## reaction Al(CH3)3* → Al(CH3)2* + CH3* on Al/Ni-terminated NiAl(110) precovered with 1.2 acac per nm², 1.64 nm² cell, acac: acetylacetonate
harmonic transition-state theory on optB88-vdW//rev-vdW-DF2 results
remark: the same calculation in rev-vdW-DF2 missed its lab check on clean surfaces' barriers; may be too fast, as any rise to the separated fragments isn't counted
log10 of the forward rate constant in s⁻¹ at 200 °C: 11.1
log10 of the forward rate constant in s⁻¹ at 300 °C: 11.6
log10 of the forward rate constant in s⁻¹ at 400 °C: 11.8
log10 of the reactive sticking coefficient at 300 °C, neglecting site blocking by the layer: 0.0

## the reaction Al(CH3)2BrCl* + TiBr3* → Ti(CH3)Br3* + Al(CH3)BrCl* on Al-terminated γ-TiAl(110)
harmonic transition-state theory on optB88-vdW//rev-vdW-DF2 results
remark: the same calculation in rev-vdW-DF2 missed its lab check on barriers; only an estimate, as no saddle converged; further bonds break past the saddle
log10(kf/s⁻¹) at 200 °C, per site at unit coverages: 3.2
log10(kf/s⁻¹) at 300 °C, per site at unit coverages: 4.7
log10(kf/s⁻¹) at 400 °C, per site at unit coverages: 5.7
log10 of the reverse rate coefficient in s⁻¹ per surface site at 300 °C, for unit coverages of the reacting species: 2.4

## CH₃C(CH₂)CH₂* + O* → CH₃C(CH)CH₂* + OH* on Mo(110)
harmonic transition-state theory on rev-vdW-DF2 results
remark: this method missed its lab check on barriers
log10(kf/s⁻¹) at 200 °C, per site at unit coverages: -0.4
log10(kf/s⁻¹) at 300 °C, per site at unit coverages: 2.0
log10(kf/s⁻¹) at 400 °C, per site at unit coverages: 3.6
log10 of the reverse rate coefficient in s⁻¹ per surface site at 300 °C, for unit coverages of the reacting species: 8.4

## decomposition of surface-bound N₂ to 2 surface-bound nitrogen atoms on the Ru(0001) facet
harmonic transition-state theory on RPBE//rev-vdW-DF2 results
log10 of the forward rate constant in s⁻¹ at 200 °C: -6.5
log10 of the forward rate constant in s⁻¹ at 300 °C: -3.2
log10 of the forward rate constant in s⁻¹ at 400 °C: -0.9
log10 of the reverse rate coefficient in s⁻¹ per surface site at 300 °C, for unit coverages of the reacting species: -12.4
log10 of the fraction of gas-phase collisions with the surface that lead to reaction at 300 °C: -16.3